Crystal, Space group, Functional, Result
CeKTeBr2, Cmcm, r2SCAN+rVV10, "sizes of spin moments (with spin-orbit coupling, Ce) 1.01 μB"
CaMnSb2, P4/nmm, r2SCAN+rVV10, "sizes of spin moments (with spin-orbit coupling, Mn) 4.08 μB"
TaCr3K3Se8, R-3m, r2SCAN+rVV10, "sizes of spin moments (with spin-orbit coupling, Cr) 3.04 μB; sizes of spin moments (with spin-orbit coupling, Ta) 0.50 μB; net spin moment (with spin-orbit coupling) 9.97 μB per formula unit"
PuFeF6, P-1, r2SCAN+U, "sizes of spin moments (with spin-orbit coupling, Fe) 3.66 μB; sizes of spin moments (with spin-orbit coupling, Pu) 3.59 μB; net spin moment (with spin-orbit coupling) 0.15 μB per formula unit"
SnMnBa2Se5, Cmc2_1, r2SCAN+rVV10, "sizes of spin moments (with spin-orbit coupling, Mn) 4.40 μB"
Ti8Ta2Nb, C2/m, r2SCAN, "sizes of spin moments (with spin-orbit coupling, Nb) 0.40 μB; net spin moment (with spin-orbit coupling) 1.57 μB per formula unit"
Ir4CrV3, Cmmm, r2SCAN, "sizes of spin moments (with spin-orbit coupling, Cr) 2.24 μB; net spin moment (with spin-orbit coupling) 0.04 μB per formula unit"
PuIn3S6, P2_1/m, r2SCAN, "sizes of spin moments (with spin-orbit coupling, Pu) 4.52 μB; net spin moment (with spin-orbit coupling) 4.84 μB per formula unit"
NpTlNaS3, P2_1/m, r2SCAN+rVV10, "sizes of spin moments (with spin-orbit coupling, Np) 2.73 μB"
Ag3PtPd12, P4/mmm, r2SCAN, "sizes of spin moments (with spin-orbit coupling, Pt) 0.38 μB; net spin moment (with spin-orbit coupling) 2.97 μB per formula unit"
Nb5VW4, P4/mmm, r2SCAN, "sizes of spin moments (with spin-orbit coupling, V) 1.43 μB"
PuScRbCl6, P-31c, r2SCAN+rVV10, "sizes of spin moments (with spin-orbit coupling, Sc) 0.25 μB; sizes of spin moments (with spin-orbit coupling, Pu) 5.05 μB; net spin moment (with spin-orbit coupling) 5.86 μB per formula unit"
CoMoTaTi, P4mm, r2SCAN, "sizes of spin moments (with spin-orbit coupling, Ti) 0.18 μB; sizes of spin moments (with spin-orbit coupling, Co) 1.33 μB"
PtFe, C2/m, r2SCAN, "sizes of spin moments (with spin-orbit coupling, Fe) 3.24 μB; sizes of spin moments (with spin-orbit coupling, Pt) 0.38 μB; net spin moment (with spin-orbit coupling) 3.49 μB per formula unit"
Pt2MnCa2, Immm, r2SCAN, "sizes of spin moments (with spin-orbit coupling, Mn) 4.07 μB"
NpYNa2Se4, P2/m, r2SCAN+rVV10, "sizes of spin moments (with spin-orbit coupling, Np) 3.56 μB"
TiNb14Ir, Cmmm, r2SCAN, "sizes of spin moments (with spin-orbit coupling, Ti) 0.43 μB; net spin moment (with spin-orbit coupling) 1.03 μB per formula unit"
CuYb2Ge4O12, P-1, r2SCAN, "sizes of spin moments (with spin-orbit coupling, Yb) 0.87 μB; sizes of spin moments (with spin-orbit coupling, Cu) 0.70 μB; net spin moment (with spin-orbit coupling) 0.83 μB per formula unit"
Cs4Bi2CuCl12, C2/m, r2SCAN+rVV10, "sizes of spin moments (with spin-orbit coupling, Cu) 0.52 μB"
CuAcTeO6, P312, r2SCAN, "sizes of spin moments (with spin-orbit coupling, Cu) 1.02 μB; sizes of spin moments (with spin-orbit coupling, O) 0.14 μB"
UCoS3, Pnma, r2SCAN, "sizes of spin moments (with spin-orbit coupling, Co) 1.15 μB; sizes of spin moments (with spin-orbit coupling, U) 1.70 μB; net spin moment (with spin-orbit coupling) 2.89 μB per formula unit"
PaCs5O6, C2/m, r2SCAN+rVV10, "sizes of spin moments (with spin-orbit coupling, Pa) 0.16 μB; sizes of spin moments (with spin-orbit coupling, O) 0.23 μB; net spin moment (with spin-orbit coupling) 1.67 μB per formula unit"
InVIr2, P4/mmm, r2SCAN, "sizes of spin moments (with spin-orbit coupling, V) 0.73 μB"
Bi2CoO3(SO4), Pbcm, r2SCAN+U+rVV10, "sizes of spin moments (with spin-orbit coupling, Co) 2.57 μB"